Simulation summary

crystal  space group  system  theory  remark  result
ion-pair production in the gas phase (e + Mo(OH)3 → Mo(OH)2⁺ + OH⁻ + e)  -  -  PBE0-D3(BJ)//ωB97X-D3(BJ)  not checked against measurements  thermochemical threshold energy at 0 K 9.85 eV
hexagonal Ru  P63/mmc, No. 194  free-standing 0.94 nm diameter [10-10] nanowire, periodic cell containing 24 atoms  RPBE on rescaled r2SCAN geometries  functionals differ widely on its moments  largest atomic magnetic moment 0.42 μB; lowest atomic magnetic moment (negative if opposed to the largest) -0.01 μB; net sum of the atomic magnetic moments (per 24-atom cell) 2.32 μB
pristine (111) facet of Cu  -  ordered monolayer of the thiol C12H23F3S (R-SH → RS* + ½ H2, R = 12,12,12-trifluorododecyl), 3.64 × 10¹⁴ molecules/cm², 1 per cell  rev-vdW-DF2  this kind of calculation missed its lab check; without the metal adatoms that real thiolates bind; such tilts were far too large  tilt of the tails from the surface normal 52 degrees
one Ti atom on free-standing pristine monolayer 1T-PtSe2  -  -  RPBE on r2SCAN+rVV10 geometries  the same calculation in r2SCAN+rVV10 missed its lab check; may not be converged  energy relative to the free atom (at the transition state for passing through) -3.65 eV
zinc blende SiGe  F-43m, No. 216  carbon interstitial, an ordered alloy, charge +1, C2v symmetry, local vibrational mode: the 2nd highest of 4, mainly a stretch of Ge-C  RPBE at r2SCAN's lattice  -  harmonic wavenumber (64-site cell, one k-point) 682 cm-1
a shorted capacitor of monoclinic (P21/c) ZrO2 (001) between Mo(110) electrodes  -  8 cation planes thick, clamped to the polar phase's lattice, twofold axis a along the polar phase's long axis, bcc Mo strained to fit the film, abrupt single-domain model  LDA on r2SCAN+rVV10 geometries  the same calculation in HSE06 missed its lab check  electron barrier (mean of both interfaces) 0.68 eV; hole barrier (mean of both interfaces) 2.92 eV
NH2/NH-terminated a-Si3N4 (4.3 and 4.3 nm⁻², respectively) versus OH-terminated a-SiO2 (4.1 nm⁻²)  -  initial uptake of HfCl4 after the inhibitor trimethoxy(propyl)silane (100 Pa; a full layer wherever it stays), under 10 Pa of precursor  transition-state theory on r2SCAN+rVV10 (no better than guessing on published processes)  this method missed its lab check on sticking probabilities; first steps on ideal surfaces, not a film's selectivity; one patch of a glass that a learned potential made; the slab has a lower form; this approach missed its lab check on selectivity; uptake on Si3N4 may be too high  log10 of the uptake rate on Si3N4 over that on SiO2 (150 °C) 0.0; log10 of the uptake rate on Si3N4 over that on SiO2 (250 °C) 0.0; log10 of the uptake rate on Si3N4 over that on SiO2 (350 °C) 0.0
α-quartz SiO2(0001) with a geminal silanol density of 9.7 nm⁻²  -  etch step (*O)2Si(OH)2 + H2O(g) + NH3(g) → (*O)Si(OH)3 + *OH + NH3(g) (H2O breaking the Si-O back bond, with NH3 as the proton's relay), simulation cell of 1.44 nm²  rev-vdW-DF2//r2SCAN+rVV10  r2SCAN+rVV10 missed its lab check on barriers; a better way to the gas may need less  overall barrier (largest rise from any state to a later one, desorption included) 1.69 eV
zircon-type HfSiO4  -  germanium on the hafnium site, charge -1, spin 1/2, about C2v symmetry, nucleus: Si with 4 O at 1.62 to 1.63 Å, 3.5 Å from the atom with the most spin, mean of 2 alike  PBEsol on HSE06 geometries  this charge is never the stable one  net spin on the atom (in its Voronoi cell) 0.007 electrons
H-segregated Mo(110)/wz-AlN(000-1) coincidence interface, N-terminated  -  solute on an Mo site 1.9 Å from the interface, one per 0.84 nm², 6:5 cell match, 19.5° rotation, AlN strain 1.4% and -0.6%  DFT (r2SCAN)  not checked against measurements; an idealized interface, with no sites tried inside the AlN; the solute relaxes over 1 Å off that site  segregation energy from an interstitial site in bulk Mo (negative if bound) -0.26 eV
monoclinic ZnGaInO4  P2/m, No. 10  tungsten–nitrogen complex (W_In–N_O), Ga and Zn ordered in rows, charge +2, on the In site with 6 O at 2.17 to 2.23 Å and the O site with 1 Ga at 1.94 Å and 3 In at 2.21 to 2.23 Å, atom: O with 1 W at 1.96 Å, 1 Zn at 2.09 Å and 2 In at 2.27 to 2.31 Å, 2.0 Å from the defect  PBEsol ΔSCF on r2SCAN geometries  such values missed their lab check  core-level O 1s binding-energy shift (relative to the same site in the perfect crystal) 1.12 eV; core-level O 1s binding-energy shift (relative to the mean over O's sites in the perfect crystal) 0.89 eV
isolated neutral F–Ba atom pair  -  lowest state found, V(r)/(Z_1Z_2e²/4πε_0r)  scalar-relativistic r2SCAN  not checked against measurements  screening function (0.5 Å apart) 0.0660; screening function (0.6 Å apart) 0.0458; screening function (0.7 Å apart) 0.0329; screening function (0.8 Å apart) 0.0230; screening function (0.9 Å apart) 0.0154; screening function (1 Å apart) 0.0100
AlN  -  nitrogen–hydrogen complex (N_i–H_i), charge +1, spin 1/2, about C1 symmetry, nucleus: H with 1 N at 1.03 Å, part of the defect, 1.92 Å from the atom with the most spin  r2SCAN on HSE06 geometries  -  isotropic ¹H hyperfine coupling a -16.4 MHz; axial ¹H hyperfine coupling b (A∥ = a + 2b) 8.92 MHz; net spin on the atom (in its Voronoi cell) 0.011 electrons
CH2CHCH adsorbate on Pt(111)  -  -  r2SCAN+rVV10//rev-vdW-DF2  the same calculation in rev-vdW-DF2 missed its lab check  formation energy (against CH4(g) and H2(g)) 2.31 eV
freestanding (100)-oriented ZrO2 thin film 6 cation layers thick, cut from the ferroelectric orthorhombic Pca2_1 phase  -  polar direction c, surface excess of 1 O per 26 Å² on each side, as peroxo species  PBEsol on r2SCAN+rVV10 geometries  not checked against measurements  energy of the crystal that it was cut from relative to the bulk monoclinic (P21/c) phase 52.3 meV per cation
amorphous In-Ga-Zn-O (In:Ga:Zn = 1:3:6)  -  O atom (bonded to 1 In, 1 Ga and 1 Zn; 3.36 Å from the defect) at an O vacancy (charge +2; the missing O was bonded to 2 In, 1 Ga and 1 Zn; nearest metals In at 2.0 Å, Zn at 2.2 Å, Ga at 2.3 Å, In at 2.7 Å and Zn at 3.3 Å)  LAK on r2SCAN geometries  such values missed their lab check; a learned potential made the glass; includes a lasting rearrangement of the glass  quadrupole coupling C_Q of ¹⁷O 4.02 MHz